DFT results

crystal; space group; method; result
Rb6O2BrCl; Cmmm; r2SCAN+rVV10; "mean Bader effective charge Q_B of Rb 0.79 e; mean Bader effective charge Q_B of O -1.52 e; mean Bader effective charge Q_B of Br -0.84 e; mean Bader effective charge Q_B of Cl -0.87 e"
double perovskite Sr2MgUO6; -; DFT (r2SCAN); "mean Bader effective charge Q_B of Sr 1.62 e; mean Bader effective charge Q_B of Mg 1.76 e; mean Bader effective charge Q_B of U 2.90 e; mean Bader effective charge Q_B of O -1.32 e"
Au4In2Si; P21/m; DFT (r2SCAN); "mean Bader effective charge Q_B of Au -0.69 e; mean Bader effective charge Q_B of In 0.77 e; mean Bader effective charge Q_B of Si 1.21 e"
Ni(NO3)2·4H2O; P-1; r2SCAN+U+rVV10; "mean Bader effective charge Q_B of N 0.90 e; mean Bader effective charge Q_B of H 0.64 e; mean Bader effective charge Q_B of Ni 1.43 e; mean Bader effective charge Q_B of O -0.84 e"
Sc-Ni-Ru compound Sc4NiRu2; R-3m; DFT (r2SCAN); "mean Bader effective charge Q_B of Sc 1.42 e; mean Bader effective charge Q_B of Ni -1.06 e; mean Bader effective charge Q_B of Ru -2.30 e"
CaPtIrO6 (calcium platinum iridium oxide); P-31c; DFT (r2SCAN); "mean Bader effective charge Q_B of Ca 1.67 e; mean Bader effective charge Q_B of Pt 1.71 e; mean Bader effective charge Q_B of Ir 2.20 e; mean Bader effective charge Q_B of O -0.93 e"
CsNaZrSe3; Cmcm; r2SCAN+rVV10; "mean Bader effective charge Q_B of Cs 0.82 e; mean Bader effective charge Q_B of Na 0.85 e; mean Bader effective charge Q_B of Zr 1.99 e; mean Bader effective charge Q_B of Se -1.22 e"
MgBeS2; I-42d; DFT (r2SCAN); "mean Bader effective charge Q_B of Mg 1.67 e; mean Bader effective charge Q_B of Be 1.68 e; mean Bader effective charge Q_B of S -1.68 e"